Simulation summary

Re in hcp Ru at the symmetric tilt grain boundary with boundary plane (10-12) and rotation axis [1-210], substituting for Ru 1.3 Å from the boundary plane, one solute atom per 0.69 nm² by r2SCAN (remark: this method missed its lab check) => segregation energy from a substitutional site in bulk Ru (negative if bound) -0.05 eV